Calculated properties

r2SCAN+rVV10 gives a 5-layer stack of WS2 in AbA CaC BcB CaC AbA stacking (sites lettered from the bottom, anions in capitals) (remark: not checked against measurements) a theoretical band gap of 1.26 eV. HSE06 on r2SCAN+rVV10 geometries gives layered hexagonal (held flat) AlN with Y on 33.3% of the cation sites (stress-free, one quasi-random Al32Y16N48 cell) (remark: this method missed its lab check) a theoretical band gap (counting any defect levels) of 2.55 eV. GGA-PBEsol predicts that a rutile TiO$_{2}$/GeO$_{2}$ (001) superlattice (3 and 3 cation planes in turn, stress-free, space group Amm2) (remark: not checked against measurements) has a theoretical band gap of 1.79 eV. HSE predicts that wurtzite AlN with Mg on 16.7% of the cation sites and Hf on 16.7% of the cation sites (stress-free, one quasi-random Al32Mg8Hf8N48 cell) (remark: this method missed its lab check) has a theoretical band gap (counting any defect levels) of 3.51 eV. r²SCAN gives polar orthorhombic ZrO$_{2}$ (space group 29) with a cation-site Ti fraction of 6.25% ((111) epitaxial film, -3% biaxial strain, alloy modeled by one Zr$_{30}$Ti$_{2}$O$_{64}$ SQS) (remark: not checked against measurements) a theoretical band gap (counting any defect levels) of 3.48 eV. LDA gives t-phase ZrO$_{2}$ (space group P42/nmc) (film constrained in plane to the (001) net of the polar phase, biaxially strained by -2%, in its own energetically favored orientation) (remark: not checked against measurements) a theoretical band gap of 3.94 eV. HSE06 on r2SCAN+rVV10 geometries predicts that the polar Pca2₁ phase of Hf$_{0.5}$Zr$_{0.5}$O$_{2}$ with 6.25 cat.% Y and compensating vacancies on 1.56% of O sites ((001) epitaxial film, +2% biaxial strain, alloy modeled by one Hf$_{15}$Zr$_{15}$Y$_{2}$O$_{63}$ SQS) (remark: not checked against measurements) has a theoretical band gap (counting any defect levels) of 4.88 eV.